{"compound": "ordered AlP0.5Sb0.5", "space_group": "P-4m2", "method": "DFT (PBEsol)", "lowest zone-centre optic mode frequency (negative when imaginary) [cm⁻¹]": 92.16}
{"compound": "CuPt-ordered Ga0.5Al0.5As", "system": "+3.6% strain along the [0001] axis, no transverse cell relaxation", "method": "GFN1-xTB (tight binding)", "lowest zone-centre optic mode frequency (negative when imaginary) [cm⁻¹]": 49.82}
{"compound": "ordered Ge0.5Si0.5O2", "space_group": "Cmmm", "system": "uniaxial [010] strain of +1%", "method": "DFT (PBEsol)", "lowest zone-centre optic mode frequency (negative when imaginary) [cm⁻¹]": 181.8, "one-third of the trace of the high-frequency dielectric tensor": 3.904}
{"compound": "In10P8SbAs", "space_group": "Pm", "method": "GFN1-xTB (tight binding)", "lowest zone-centre optic mode frequency (negative when imaginary) [cm⁻¹]": -30.27}
{"compound": "InSbSTe2", "space_group": "R3m", "system": "lattice fixed to that of BiSbSTe2", "method": "PBE+D3(BJ)", "lowest zone-centre optic mode frequency (negative when imaginary) [cm⁻¹]": 29.27}
{"compound": "ordered W0.6Mo0.4Si2", "space_group": "C2/m", "method": "PET-OMat-S (machine-learned potential)", "lowest zone-centre optic mode frequency (negative when imaginary) [cm⁻¹]": 121.1}
{"compound": "rutile CoF2", "system": "lattice fixed to that of MnF2", "method": "MACE-MPA-0 (machine-learned potential)", "lowest zone-centre optic mode frequency (negative when imaginary) [cm⁻¹]": 124.6}
{"compound": "cubic BaSnO3", "space_group": "Pm-3m", "system": "-0.5% uniaxial strain along [111]", "method": "vdW-DF2", "lowest zone-centre optic mode frequency (negative when imaginary) [cm⁻¹]": 103.7}
{"compound": "beta-WC", "system": "-1.5% (110) biaxial strain", "method": "r²SCAN+D3(BJ)-ATM+SOC", "lowest zone-centre optic mode frequency (negative when imaginary) [cm⁻¹]": 387.6}
{"compound": "BN", "space_group": "Fmm2", "system": "1 GPa", "method": "rev-vdW-DF2", "lowest zone-centre optic mode frequency (negative when imaginary) [cm⁻¹]": 739.1}
{"compound": "In2GaAlSb4", "space_group": "P3m1", "method": "DFT (PBEsol)", "lowest zone-centre optic mode frequency (negative when imaginary) [cm⁻¹]": 25.71}
{"compound": "AlBNSb", "space_group": "R3m", "method": "PET-OMAD-S (machine-learned potential)", "lowest zone-centre optic mode frequency (negative when imaginary) [cm⁻¹]": 117.9}
{"compound": "FeSe", "system": "isolated sheet", "method": "DFT (PBEsol)", "remark": "doubtful", "lowest zone-centre optic mode frequency (negative when imaginary) [cm⁻¹]": 149.3}
{"compound": "CuTi", "space_group": "P3m1", "method": "MACE-MPA-0 (machine-learned potential)", "lowest zone-centre optic mode frequency (negative when imaginary) [cm⁻¹]": 29.05}
{"compound": "Hg3SSeTe", "space_group": "P3m1", "method": "PET-OMat-S (machine-learned potential)", "lowest zone-centre optic mode frequency (negative when imaginary) [cm⁻¹]": 15.86}
{"compound": "Rb2PtC2", "space_group": "P-3m1", "method": "DFT (PBE)", "lowest zone-centre optic mode frequency (negative when imaginary) [cm⁻¹]": 35.17}